Simulation summary

At the r²SCAN level, a free-standing 1.15 nm diameter [110] nanowire of copper (Cu) (Fm-3m, no. 225) (23 atoms per unit cell, T = 300 K, transport along the wire axis) (remark: not checked against measurements) shows a conductance in the ballistic limit (Fermi energy shifted by -0.2 eV) of 15.7 G₀, a conductance in the ballistic limit (Fermi energy shifted by -0.1 eV) of 14.3 G₀, a conductance in the ballistic limit (Fermi energy shifted by +0.1 eV) of 16.1 G₀ and a conductance in the ballistic limit (Fermi energy shifted by +0.2 eV) of 15.2 G₀.